Simulation summary

naquite (iron monosilicide), (001) facet, 4.4 Å thin film by r²SCAN => surface energy 1.97 J/m²
MgPt2Zn2Ga2 [R-3m], neutral Mg-on-Ga antisite, 28-atom cell by PBEsol => density of states within about 0.4 eV of the Fermi level 0.270 states/eV per atom
Hf2TiMoN2 [Amm2] by r²SCAN => lattice constant a 3.159 Å, lattice constant b 7.483 Å, lattice constant c 6.964 Å
Cs2Ru4As3P [Amm2, No. 38] by r²SCAN => density of states within about 0.4 eV of the Fermi level 0.562 states/eV per atom, energy of mixing from CsRu2As2 and CsRu2P2 in the I4/mmm structure -3.793 meV/atom